CH2CH adsorbed on Al-terminated γ-TiAl(110) was studied in rev-vdW-DF2, where its net Bader charge of the adsorbate equals -1.82 e, its ΔΦ upon adsorption (1 adsorbate per 1.37 nm²) equals -0.08 eV and its ω_max of the adsorbate (harmonic) equals 3040 cm^-1.
SiH₃ on Rh(111) with 9.9 preadsorbed Si atoms per nm² (surface cell area 1.01 nm²) was studied in rev-vdW-DF2, where its net Bader charge of the adsorbate equals 0.22 e, its Δφ on adsorption equals -0.25 eV and its ω_max of the adsorbate (harmonic) equals 2166 cm^-1.
bare m-ZrO₂(1̄11) with adsorbed SiCl₄ (not dissociated, surface concentration 0.75E14 cm-2) was studied in r2SCAN+rVV10 (remark: at best metastable, as a reacted form is lower in r2SCAN+rVV10), where its net Bader charge of the adsorbate equals 0.04 e and its shift in the local vacuum level above the surface upon adsorption equals 0.90 eV.
Within rev-vdW-DF2, adsorbed N(CH₃)₂ on Al-terminated θ-CuAl₂(001) is found to have a net Bader charge of the adsorbate of -0.95 e, a ΔΦ upon adsorption (1 adsorbate per 1.46 nm²) of -0.44 eV and an ω_max of the adsorbate (harmonic) of 2973 cm^-1.
Within r2SCAN+rVV10, pyridine adsorbed on Ru(0001), with a quarter layer of O in hcp hollows (2×2) (not dissociated, surface concentration 0.99E14 cm-2) is found to have a net Bader charge of the adsorbate of 0.09 e and a ΔΦ of -1.43 eV.
atomic iodine adsorbed on the Si-terminated (112) surface of tetragonal MoSi₂ with 16.9 preadsorbed silicon atoms per nm² (surface cell area 1.24 nm²) was studied in rev-vdW-DF2 (remark: the surface itself rearranges; the layer rearranges into a lower form than its reference; the layer has a lower arrangement that the search missed), where its net Bader charge of the adsorbate equals -0.45 e, its Δφ on adsorption equals -0.05 eV and its ω_max of the adsorbate (harmonic) equals 129 cm^-1.
Within rev-vdW-DF2, CCHCH(O)CCC(ads) on Mo(110) is found to have a net Bader charge of the adsorbate of -3.10 e, a ΔΦ upon adsorption (1 adsorbate per 1.12 nm²) of -0.25 eV and an ω_max of the adsorbate (harmonic) of 3014 cm^-1.
Within r2SCAN+rVV10, SiCl₄ on amorphous Si₂N₂O with 1.7 NH₂/nm², 3.4 OH/nm² and 3.4 NH/nm² (not dissociated, surface concentration 0.85E14 cm-2) (remark: one small patch, and a learned potential made the glass; the surface is metastable, as it has a lower form) is found to have a net Bader charge of the adsorbate of 0.00 e and a shift in the local vacuum level above the surface upon adsorption of 0.06 eV.
IrO(hfac) adsorbed on Ir(111) (hfac: hexafluoroacetylacetonate) was studied in rev-vdW-DF2, where its net Bader charge of the adsorbate equals -1.21 e, its ΔΦ upon adsorption (1 adsorbate per 1.61 nm²) equals 0.02 eV and its ω_max of the adsorbate (harmonic) equals 3055 cm^-1.
Within rev-vdW-DF2, adsorbed BOC(CH₃)(CHC(CH₃)(O)) on Cu(111) is found to have a net Bader charge of the adsorbate of -0.07 e, a ΔΦ upon adsorption (1 adsorbate per 0.9 nm²) of -1.35 eV and an ω_max of the adsorbate (harmonic) of 3092 cm^-1.
Within rev-vdW-DF2, Al(CH₃)₃ on Al/Sc-terminated Al₃Sc(111) with 16.4 preadsorbed Al atoms/nm² (surface cell area 1.16 nm²) (remark: the surface itself rearranges; an adsorbed state may be short-lived) is found to have a net Bader charge of the adsorbate of -0.26 e, a Δφ on adsorption of -0.11 eV and an ω_max of the adsorbate (harmonic) of 3013 cm^-1.
SiN(C(CH3)(NCH3))(CH3) adsorbed on Ru/Si-terminated CsCl-type RuSi(110) was studied in rev-vdW-DF2, where its net Bader charge of the adsorbate equals 0.14 e, its ΔΦ upon adsorption (1 adsorbate per 0.97 nm²) equals -1.93 eV and its ω_max of the adsorbate (harmonic) equals 3092 cm^-1.
SiBr3 adsorbed on Si-terminated TiSi(210) (axes b < c < a) was studied in rev-vdW-DF2 (remark: some starts fell apart, so it may be short-lived), where its net Bader charge of the adsorbate equals -0.75 e, its ΔΦ upon adsorption (1 adsorbate per 0.97 nm²) equals 0.47 eV and its ω_max of the adsorbate (harmonic) equals 392 cm^-1.
Within rev-vdW-DF2, Al(CH3)3 adsorbed on Al/Ni-terminated NiAl(110) precovered with 7.5 CH3 per nm² (0.94 nm² cell) is found to have a net Bader charge of the adsorbate of -0.02 e, a Δφ on adsorption of 0.37 eV and an ω_max of the adsorbate (harmonic) of 2991 cm^-1.
CH₂* on ScSi(010) (Sc/Si termination, cell with c < a < b) was studied in rev-vdW-DF2 (remark: the program warned about an electronic state), where its net Bader charge of the adsorbate equals -1.30 e, its ΔΦ upon adsorption (1 adsorbate per 1.16 nm²) equals 0.12 eV and its ω_max of the adsorbate (harmonic) equals 3000 cm^-1.
Within r2SCAN+rVV10, Sn(NEtMe)4 adsorbed on hydroxylated α-Al2O3(0001), with 15.3 bridging OH per nm² (coverage 0.73 per nm², intact) is found to have a net Bader charge of the adsorbate of 0.01 e and a shift in the local vacuum level above the surface upon adsorption of 0.05 eV.